Calculated properties

DFT (r2SCAN) run on Ca2MgAsClI2 [Pm] finished: formation energy = -1.56 eV per atom
PET-OMAD-S (machine-learned potential) run on Sn7Si3 [R3m] finished: lowest optical phonon at the zone centre (negative if imaginary) = 21.37 cm⁻¹
DFT (r2SCAN) run on MgZr₃N [Pm-3m, no. 221] finished: formation energy = -0.83 eV per atom
PET-MAD-S 1.6 (machine-learned potential) run on Mg₄TaNbN₆ [Cm, no. 8] finished: shear modulus (Hill average) = 51.39 GPa, Young's modulus (Hill average) = 134.6 GPa, highest zone-centre vibration of the computed cell = 812.4 cm⁻¹, Poisson's ratio (Hill average) = 0.310, longitudinal speed of sound in a polycrystal = 6.260 km/s, transverse speed of sound in a polycrystal = 3.287 km/s